First-principles data

Compound & Space group & System & Theory & Remark & Result \\
\hline
GeSi$_5$C$_5$Sn & P3m1 & (0001) in-plane biaxial strain of -1.2% & DFT-LDA & - & electronic DOS in a window of about ±0.4 eV centered on the Fermi energy 0.152 states/eV per atom \\
lacunar spinel Mo$_4$AlS$_8$ & F$\bar{4}$3m & under 4.5 GPa pressure & AM05 & - & electronic DOS in a window of about ±0.4 eV centered on the Fermi energy 0.509 states/eV per atom \\
Ti$_5$Mo$_2$C$_3$N$_4$ & Imm2 & - & GGA-PBEsol & doubtful: the average over energy may be far from the value at the Fermi level itself, and can even change the other way & electronic DOS in a window of about ±0.4 eV centered on the Fermi energy 0.409 states/eV per atom \\
ReWMo$_2$O$_{12}$ & I4mm & - & SCAN & - & electronic DOS in a window of about ±0.4 eV centered on the Fermi energy 0.139 states/eV per atom \\
Hf$_4$CN$_3$ & C2/m & C2/m-type order, 42% pairs of dissimilar atoms & SCAN & - & electronic DOS in a window of about ±0.4 eV centered on the Fermi energy 0.244 states/eV per atom \\
Pb$_3$SnRu$_2$O$_9$ & P4/mmm & - & GGA-PBEsol & - & electronic DOS in a window of about ±0.4 eV centered on the Fermi energy 0.370 states/eV per atom; spin polarization ratio near the Fermi energy -17.30 %; largest local magnetic moment (spin contribution) 0.960 μ_B \\
delta-MoN & P6$_3$mc & - & GGA-PBE & - & electronic DOS in a window of about ±0.4 eV centered on the Fermi energy 0.402 states/eV per atom \\
TaVNbCN$_2$ & Amm2 & (010) in-plane biaxial strain of -3% & DFT-LDA & - & electronic DOS in a window of about ±0.4 eV centered on the Fermi energy 0.337 states/eV per atom \\
BiSb$_5$Se$_6$ & P3m1 & at the lattice parameters of BiSb$_5$Te$_6$ & PBE+D3(BJ) & doubtful & electronic DOS in a window of about ±0.4 eV centered on the Fermi energy 0.151 states/eV per atom \\
MoSTe & P3m1 & (0001) in-plane biaxial strain of +0.5% & DFT-LDA & - & electronic DOS in a window of about ±0.4 eV centered on the Fermi energy 0.114 states/eV per atom \\
Ru$_2$Co$_2$Cu$_3$Al$_7$ & P4mm & under 12 GPa pressure & LDA (VWN) & - & electronic DOS in a window of about ±0.4 eV centered on the Fermi energy 0.382 states/eV per atom \\
TiMo3S8 & P-6m2 & - & r²SCAN+D3(BJ) & doubtful: the average over energy may be far from the value at the Fermi level itself, and can even change the other way & electronic DOS in a window of about ±0.4 eV centered on the Fermi energy 0.114 states/eV per atom \\